Calculated properties

## interstitial Li atom in amorphous hydrogenated silicon carbonitride, a-SiCN:H, containing 21 at.% H, charge state q = 0, lowest-energy site per supercell, averaged over supercells
DFT (r2SCAN) results
remark: this method missed its lab check; the glass is a bond-switching model; the guest binds to a flaw of the glass in some cells; charge or spin leaves the guest in some cells
distance from Li to its nearest atom: 1.95 Å

## GaN [P63mc, hexagonal], interstitial Li at the threading mixed (a+c) dislocation, 1/3⟨11-23⟩ dislocation on (1-100), line parallel to [0001], energetically preferred core among those found, defect–defect distance along the line 10.4 Å
DFT (r2SCAN) results
distance from Li to its nearest atom (at the core, charge +1): 1.86 Å
Löwdin charge of Li (at the core, charge +1): 0.80 e
distance of its best site from the core's centre (charge +1): 2.5 Å
excess Voronoi volume of its best site in the clean core (charge +1): 11.0 %

## interstitial Li in amorphous WO3, charge state q = +1, lowest-energy site per supercell, averaged over supercells
DFT (r2SCAN) results
remark: this method missed its lab check; a learned potential made the glass
distance from Li to its nearest atom: 1.91 Å

## interstitial Li in amorphous ZnSnO3, charge state q = +1, lowest-energy site per supercell, averaged over supercells
DFT (r2SCAN) results
remark: this method missed its lab check; a learned potential made the glass
distance from Li to its nearest atom: 1.91 Å